Computed values

At the r2SCAN and r2SCAN+rVV10 level, BeHg3Te4 (P-43m, No. 215) shows an electronic permittivity of 11.6, an ionic permittivity of 7.23, a refractive index of 3.40, a birefringence of 0.000, a reflectance below the gap of 0.298 and an electronic polarisability of 46.4 Å³ per formula unit.

According to r2SCAN, TiSrGeO5 (P2_1/c, No. 14) has an electronic permittivity of 4.21, an ionic permittivity of 21.2, a refractive index of 2.05, a birefringence of 0.166, a reflectance below the gap of 0.119 and an electronic polarisability of 12.6 Å³ per formula unit.

At the r2SCAN level, Cu2GaAlSe4 (I-4) shows an electronic permittivity of 8.12, an ionic permittivity of 2.13, a refractive index of 2.85, a birefringence of 0.001, a reflectance below the gap of 0.231 and an electronic polarisability of 29.2 Å³ per formula unit. When CuAl0.5Ga0.5Se2 (alloy, I-42d) is measured, the electronic permittivity is 5.44 (single crystal, along c, from reflectivity at 3000-4000 cm-1, infrared reflectivity).

According to HSE06, ULi2N2 (P-3m1, No. 164) has an electronic permittivity of 7.59, a refractive index of 2.75, a birefringence of 0.659, a reflectance below the gap of 0.218 and an electronic polarisability of 9.62 Å³ per formula unit.

At the r2SCAN+U and HSE06 level, Mn4Sr7O12 (P2_1/c, No. 14) shows an electronic permittivity of 4.19, an ionic permittivity of 10.4, a refractive index of 2.05, a birefringence of 0.121, a reflectance below the gap of 0.118 and an electronic polarisability of 41.3 Å³ per formula unit.

According to r2SCAN, Zr4CaO9 (C2/m, No. 12) (remark: has imaginary modes) has an electronic permittivity of 4.52, a refractive index of 2.13, a birefringence of 0.114, a reflectance below the gap of 0.130, an electronic polarisability of 22.4 Å³ per formula unit and a highest polar longitudinal frequency of 739 cm-1.

According to r2SCAN and r2SCAN+rVV10, In3Sc2YSe6 (C2/m, No. 12) has an electronic permittivity of 10.1, an ionic permittivity of 27.7, a refractive index of 3.17, a birefringence of 0.323, a reflectance below the gap of 0.271 and an electronic polarisability of 56.0 Å³ per formula unit.

At the r2SCAN and HSE06 level, CuNaPO4 (P2_12_12_1, No. 19) shows an electronic permittivity of 2.78, an ionic permittivity of 3.89, a refractive index of 1.67, a birefringence of 0.074, a reflectance below the gap of 0.063 and an electronic polarisability of 7.40 Å³ per formula unit.

According to r2SCAN and r2SCAN+rVV10, AuCl (I41/amd) has an electronic permittivity of 5.24, an ionic permittivity of 0.45, a refractive index of 2.29, a birefringence of 0.016, a reflectance below the gap of 0.154 and an electronic polarisability of 6.78 Å³ per formula unit.

According to HSE06, Li3N (P6/mmm, No. 191) has an electronic permittivity of 4.72, a refractive index of 2.17, a birefringence of 0.051, a reflectance below the gap of 0.136 and an electronic polarisability of 5.75 Å³ per formula unit. In experiments on it, the refractive index is 2.12 (at 589 nm).

According to HSE06, MoWSe4 (P-6m2, No. 187) has an electronic permittivity of 12.0, a refractive index of 3.46, a birefringence of 1.348, a reflectance below the gap of 0.304 and an electronic polarisability of 23.3 Å³ per formula unit.

According to HSE06, Cr5ZnS8 (I-4m2, No. 119) has an electronic permittivity of 8.19, a refractive index of 2.86, a birefringence of 0.006, a reflectance below the gap of 0.232 and an electronic polarisability of 42.5 Å³ per formula unit.

According to HSE06, EuB4O7 (Pmn21) has an electronic permittivity of 3.16, a refractive index of 1.78, a birefringence of 0.002, a reflectance below the gap of 0.078 and an electronic polarisability of 10.1 Å³ per formula unit.

At the HSE06 level, RuAgO3 (R-3c, No. 167) shows an electronic permittivity of 8.96, a refractive index of 2.99, a birefringence of 0.691, a reflectance below the gap of 0.249 and an electronic polarisability of 11.0 Å³ per formula unit.

According to HSE06, Cs3As2Cl9 (P-3m1, No. 164) has an electronic permittivity of 3.58, a refractive index of 1.89, a birefringence of 0.015, a reflectance below the gap of 0.095 and an electronic polarisability of 45.6 Å³ per formula unit.

At the r2SCAN+U and HSE06 level, HgV2P4O14 (P-1, No. 2) shows an electronic permittivity of 3.08, an ionic permittivity of 5.02, a refractive index of 1.75, a birefringence of 0.103, a reflectance below the gap of 0.075 and an electronic polarisability of 25.5 Å³ per formula unit.